{"compound": "isolated Au adatom at the A step of stepped Zn(0001) (square microfacet)", "method": "PBEsol", "remark": "the same calculation in r2SCAN+rVV10 missed its lab check on barriers; probably depends on the cell's size", "barrier for descending the step by exchange, from its upper edge [eV]": 0.017, "Ehrlich-Schwoebel barrier by exchange (descent saddle less terrace saddle) [eV]": -0.173}